Computed values

## tetragonal AgCuI2 [I-42d]
r2SCAN results
computed minimum direct band gap: 1.47 eV

## NbMnSi [P-62m]
the RPA on formation and cohesion (on r2SCAN's orbitals) results
remark: from α-Mn
random-phase-approximation (RPA) formation energy: -0.558 eV per atom

## orthorhombic FeB2 [Pnma], temperature: 300
Boltzmann equation in r2SCAN results
direction-averaged lattice contribution to the thermal conductivity at 300 K from Boltzmann transport theory at the r2SCAN level: 53.05 W/mK
worst-direction phonon thermal conductivity kph at 300 K (Boltzmann transport, r2SCAN): 50.54 W/mK
max/min LTC anisotropy at 300 K (DFT-r2SCAN + BTE): 1.13
mean ratio of phonon line width to phonon frequency at 300 K (DFT-BTE, r2SCAN): 0.40 %
off-diagonal share of the lattice thermal conductivity at 300 K from r2SCAN Boltzmann transport: 0.00 %

## monoclinic RbNaPbO3 [C2/c], (1 1 0) slab
r2SCAN+rVV10 results
surface energy: 0.54 J m⁻²

## orthorhombic MgRh8Sn2 [Immm]
r2SCAN results
atomic volume: 15.7 Å³/atom

## tetragonal Sr2NbO4 [I4/mmm], (1 0 1) slab
r2SCAN results
surface energy: 0.87 J m⁻²

## triclinic Nb4VO12 [P1]
r2SCAN+U results
atomic volume: 12.6 Å³/atom

## monoclinic YBr2Cl [C2/m]
r2SCAN+rVV10 results
formation energy per atom: -2.31 eV per atom

## A15 Mo3Ge [Pm-3n], (3 1 0) slab
r2SCAN results
surface energy: 2.66 J m⁻²

## tetragonal Fe2Co13 [I4/mmm]
r2SCAN results
site magnetic moment (max.): 3.03 μ_B
magnetization: 2.15 T
abs(P(EF)): 65 %
magnetic energy difference ΔE = E_other − EFM (lowest-energy other order): 40 meV per magnetic atom

## hexagonal CoRu3 [P-6m2]
r2SCAN results
site magnetic moment (max.): 1.82 μ_B
magnetization: 0.37 T
abs(P(EF)): 15 %
magnetic energy difference ΔE = E_other − EFM (lowest-energy other order): 22.5 meV per magnetic atom

## monoclinic Ni2Mn3O8 [C2/m]
r2SCAN+U results
site magnetic moment (max.): 2.59 μ_B
magnetization: 0.45 T
magnetic energy difference ΔE = E_other − EFM (lowest-energy other order): -53 meV per magnetic atom

## orthorhombic AgTe5 [Cmcm]
r2SCAN+rVV10 results
formation energy per atom: 0.00 eV per atom

## orthorhombic TeSeO4 [Ima2]
r2SCAN results
formation energy per atom: -0.90 eV per atom

## monoclinic BiGaSe3 [P21/m]
r2SCAN+rVV10 results
atomic volume: 28.2 Å³/atom

## monoclinic Mg2Si2As3P [C2], (3 0 -1) slab
r2SCAN results
surface energy: 0.78 J m⁻²